Within DFT-HSE06, tetragonal CdZnSi₂P₄ (I4̄, No. 82) is found to have a calculated band gap of 2.12 eV.
Within DD-RSH-CAM with spin-orbit coupling, hexagonal Ga₂S₃ is found to have a calculated band gap of 3.51 eV. Measurements on Ga2S3 (α) find an optical gap of 3.42 eV (77 K).